{"compound": "NaLi2Sc6Nb3N12", "space_group": "Fmm2", "method": "r2SCAN+D3(BJ)", "remark": "doubtful", "static dielectric constant κ": 37}
{"compound": "ScGaAlInN4", "space_group": "Pm", "method": "r²SCAN", "static dielectric constant κ": 11}
{"compound": "AgCuAl2Te4", "space_group": "I-42m", "method": "PBEsol", "remark": "doubtful", "static dielectric constant κ": 12}
{"compound": "Mg2Al3GaO8", "space_group": "R-3m", "method": "SG4", "static dielectric constant κ": 9}
{"compound": "Cd2Hg2SiGeSe8", "space_group": "C2", "method": "PBEsol", "remark": "doubtful", "static dielectric constant κ": 15}
{"compound": "ScGaAl2N4", "space_group": "Pm", "method": "PBEsol", "static dielectric constant κ": 11}
{"compound": "CdZn4Se3Te2", "space_group": "Imm2", "method": "PBEsol", "remark": "doubtful", "static dielectric constant κ": 12}
{"compound": "Ca6SiGeN6", "space_group": "R3", "method": "PBEsol", "remark": "doubtful", "static dielectric constant κ": 15}
{"compound": "Zn4STe3", "space_group": "Cm", "method": "r2SCAN+D4", "static dielectric constant κ": 10}
{"compound": "Mg2CdZnS4", "space_group": "Cm", "method": "PBEsol", "static dielectric constant κ": 8}
{"compound": "Mg3CdSeTe3", "space_group": "Amm2", "method": "PBEsol", "remark": "doubtful", "static dielectric constant κ": 9}
{"compound": "K4Li2AsSb", "space_group": "Amm2", "method": "PBEsol", "remark": "doubtful", "static dielectric constant κ": 13}
{"compound": "ordered Sc0.375Ga0.625N", "space_group": "I-4m2", "method": "PBEsol", "static dielectric constant κ": 12}
{"compound": "RbSeS2", "space_group": "P1", "method": "r²SCAN", "remark": "doubtful: it relaxed to a cell whose proportions differ from the given one's by over 8%", "static dielectric constant κ": 9}
{"compound": "Cs2K2CdAsP", "space_group": "R3m", "method": "PBEsol", "remark": "doubtful", "static dielectric constant κ": 9}
{"compound": "BeZn2TeSe2", "space_group": "Cm", "method": "PBEsol", "static dielectric constant κ": 10}
{"compound": "CdAlInO4", "space_group": "Imma", "method": "PBEsol", "static dielectric constant κ": 11}
{"compound": "K4ZnAs2", "space_group": "R-3m", "method": "PBEsol", "remark": "doubtful", "static dielectric constant κ": 9}
{"compound": "KAcCl4", "space_group": "P4/mmm", "method": "PBEsol", "static dielectric constant κ": 8}
{"compound": "Na2CdBr2Cl2", "space_group": "Cmmm", "method": "PBEsol", "static dielectric constant κ": 6}
{"compound": "CsLiTiF6", "space_group": "P312", "method": "PBEsol", "static dielectric constant κ": 7}
{"compound": "LaAgMo2O8", "space_group": "I-4", "method": "PBEsol", "static dielectric constant κ": 14}
{"compound": "Al6AsN5", "space_group": "P31m", "method": "PBEsol", "static dielectric constant κ": 11}
{"compound": "ZnAl2SeTe3", "space_group": "P1", "method": "PBEsol", "static dielectric constant κ": 11}